{"formula": "polar orthorhombic (Pca21) HfO₂ with Y on 6.25% of the cation sites and compensating vacancies on 1.56% of the O sites", "case": "(001) film, -2% biaxial strain, Hf₃₀Y₂O₆₃ SQS cell, homogeneous polarization switching via Pbcm with O crossing the cation planes", "xc": "r2SCAN+rVV10", "volume per cation at the transition state [Å^3]": 32.37, "computed band gap E_g (at the transition state) [eV]": 3.48}
{"formula": "amorphous In-Ga-O with In:Ga = 2:1", "case": "O atom (bonded to 2 In and 1 Ga; 3.97 Å from the defect) at an O vacancy (charge 0; the missing O was bonded to 4 In; nearest metals In at 1.8 Å, In at 2.1 Å, In at 2.3 Å, In at 2.7 Å and Ga at 3.7 Å)", "xc": "LAK on r2SCAN geometries", "remark": "such values missed their lab check; a learned potential made the glass", "nuclear quadrupole coupling constant C_Q of ¹⁷O [MHz]": 4.77}
{"formula": "unsupported 6-cation-layer slab model of the rutile (P42/mnm) SnO₂ (110) surface", "case": "2×1 lateral cell (43 Å²), no adsorbates, 2 substitutional Ga at Sn sites and 1 V_O, dopants in the subsurface cation layer", "xc": "PBEsol on r2SCAN+rVV10 geometries", "remark": "not checked against measurements", "solution energy (taking up β-Ga2O3 and giving off rutile SnO2) [eV per Ga]": 0.819, "doping-induced change in the vacuum level difference (dopant-side surface minus opposite surface) [eV]": 0.01}
{"formula": "diamond-cubic Ge", "sg": "Fd-3m", "case": "As on Ge's site next to a vacancy of Ge, at the measured lattice, charge -1, atom: Ge with 3 Ge at 2.45 to 2.46 Å and 1 As at 2.48 Å, 2.5 Å from the defect", "xc": "HSE06 ΔSCF on r2SCAN geometries", "remark": "such values missed their lab check; the ground state's spin is unsure; one k-point can split like atoms by about 0.3 eV", "E_B(Ge 2p) − E_B(Ge 2p, perfect crystal) [eV]": -0.11}
{"formula": "β-Si3N4(0001) with 6.0 NH2 and 6.0 NH per nm²", "case": "etch step (*N)2(*NH)SiF + HCl(g) → (*N)(*NH)SiClF + *NH (HCl breaking the Si-N back bond (to *N)), 1.50 nm² cell", "xc": "rev-vdW-DF2//r2SCAN+rVV10", "remark": "r2SCAN+rVV10 missed its lab check on barriers; a higher saddle may lie on the way; the saddle covers only a later part of the step", "activation barrier relative to the adsorbed state [eV]": 2.52, "transition state energy with respect to the separated reactants [eV]": 1.52}
{"formula": "amorphous Ga-Zn oxide (Ga:Zn = 1:5)", "case": "Zn atom (bonded to 4 O; 3.77 Å from the defect) at an O vacancy holding two H (charge +2; as one H on metal and a hydroxyl; the missing O was bonded to 4 Zn; nearest metals Zn at 1.9 Å, Zn at 1.9 Å, Zn at 2.3 Å, Zn at 2.9 Å and Zn at 3.1 Å)", "xc": "DFT-r2SCAN", "remark": "not checked against measurements; a learned potential made the glass; without the cell's charged background, about 0.2 eV higher per unit of positive charge; with the core hole its sign may differ", "Zn 1s binding energy shift in the initial-state approximation, relative to the Zn mean in the pristine film [eV]": 0.18, "initial-state Zn 1s core-level binding energy shift relative to the same atom in the defect-free structure [eV]": 0.01}
{"formula": "OH-covered bixbyite In₂O₃(111), bridging OH site density 3.4 per nm²", "case": "reaction O-InMe2* + O3 → O-InMe(OOOMe)* (oxidant's insertion; following O-H* + InMe3 → O-InMe2* + CH4; the grafted In is bonded to one O and one OH of the surface), A = 1.78 nm² per surface cell", "xc": "r2SCAN+rVV10", "remark": "not checked against measurements; the surface has already gained unpaired spins", "reactant adsorption energy (negative if bound) [eV]": -1.08}
{"formula": "theta-Al₂O₃", "case": "Hᵢ–V(Al) center, charge -1, spin 1/2, on the Al site with 4 O at a mean 1.77 Å, about Cs symmetry, nucleus: Al with 6 O at 1.85 to 2.04 Å, 1.89 Å from the atom with the most spin, mean of 2 alike", "xc": "PBEsol on HSE06 geometries", "remark": "the isotropic part lacks core polarization", "²⁷Al isotropic hyperfine coupling constant [MHz]": -22.9, "axial part b of the aluminum-27 hyperfine interaction (A∥ = A_iso + 2b) [MHz]": 0.99}
{"formula": "bare InP(110)", "case": "surface In atom (bonded to 2 P, and to N of the adsorbate; 0.7 Å below the adsorbate-free surface's top heavy atom) beside reacted NF3 (split into N (on In and P), 2 × F (on P) and F (on In)), coverage 0.68 per nm²", "xc": "HSE06 ΔSCF on r2SCAN+rVV10 geometries", "remark": "its lab check passed, but had no case like this; its calibration, in a metal, may not carry over; other products may be lower", "BE(In 3d5/2) relative to E_vac of the surface prior to adsorption (single-line experimental calibration) [eV]": 450.00}
{"formula": "cleavage of CH₄* into CH₃* and H* on Ru(101̄5) with 7.4 CH₃ per nm² preadsorbed", "case": "in-plane cell area 1.35 nm²", "xc": "harmonic transition-state theory on RPBE//rev-vdW-DF2", "remark": "the reactant is unbound in this method, so this means little", "log10(k_1/s⁻¹), forward step, T = 200 °C": -4.3, "log10(k_1/s⁻¹), forward step, T = 300 °C": -1.7, "log10(k_1/s⁻¹), forward step, T = 400 °C": 0.2}
{"formula": "polar orthorhombic (Pca21) HfO₂ with Ca on 6.25% of the cation sites and compensating vacancies on 3.12% of the O sites", "case": "(111) layer, 0% biaxial strain, one quasi-random Hf₃₀Ca₂O₆₂ structure, lowest polarization-inversion path found with no constraint on the path, 32 formula units", "xc": "DFT-PBEsol", "remark": "not checked against measurements", "polarisation switching barrier [meV per formula unit]": 29.2}
{"formula": "the gas-phase protolysis Hf(N(CH3)2)4 + (CH3)2NNH2 → Hf(CH3N(CH3)NH)(N(CH3)2)3 + HN(CH3)2", "xc": "ωB97M-V//ωB97X-D3(BJ)", "remark": "this method missed its lab check on transition metals' reaction enthalpies", "298 K reaction enthalpy [kJ/mol]": -40.5, "free enthalpy of reaction Δ_rG at 100 °C and 1 bar [kJ/mol]": -34.6, "free enthalpy of reaction Δ_rG at 200 °C and 1 bar [kJ/mol]": -33.6, "free enthalpy of reaction Δ_rG at 300 °C and 1 bar [kJ/mol]": -32.7, "free enthalpy of reaction Δ_rG at 400 °C and 1 bar [kJ/mol]": -31.9}
{"formula": "Ge-Ge bond oxidation of GeH(GeH₃)(OH)-GeH₃ (germanium cluster model) by peracetic acid with HF in aqueous solution", "case": "stepwise oxidation by 1 molar preassociated etchant with 3 added explicit waters", "xc": "r2SCAN-D4/SMD//B3LYP-D4", "remark": "this method missed its lab check; the change with temperature is unreliable; B3LYP-D4 and ωB97M-V disagree, so the saddle may be misplaced; ωB97M-V's barriers for Ge and SiGe are far above those from measured etch rates", "log10 of the per-bond transition state theory rate in s⁻¹ at 80 °C with 1 M preformed etchant complex": 2.7}
{"formula": "initially clean AlN(101̄0) with 9.7 adsorbed HCl molecules per nm²", "case": "removal of one surface atom as NH3(g), surface area of 0.93 nm² per cell", "xc": "HSE06//r2SCAN+rVV10", "remark": "not checked against measurements; a rebuilt layer, which a real surface needn't reach; an upper bound", "lowest removal energy found among the sites, with any ligands supplied by the surface [eV]": 4.48}
{"formula": "the reaction Al(hfac)(CH3)2* → Al(CH3)2* + hfac* on Al/Cu-terminated η2-CuAl(001) (axes b < c < a)", "case": "hfac: hexafluoroacetylacetonate", "xc": "r2SCAN+rVV10//rev-vdW-DF2", "remark": "the same calculation in rev-vdW-DF2 missed its lab check; the path may rise further; a lower path, on which other bonds change too, may exist; only an estimate, as no saddle converged", "energy barrier for the surface reaction from the adsorbed initial state [eV]": 1.12, "E_TS relative to the gas-phase reactant [eV]": -1.93}
{"formula": "(101̄0) surface of α-quartz SiO₂ bearing 7.6 vicinal silanols per nm²", "case": "band of the bend of OH bonded to Si (6 modes per cell) at the reacting site before the step O-H* + HfCl4 → O-HfCl3* + HCl, in-plane cell area of 1.3 nm²", "xc": "r2SCAN+rVV10", "remark": "not checked against measurements", "out-of-plane IR intensity per cell [km/mol]": 170}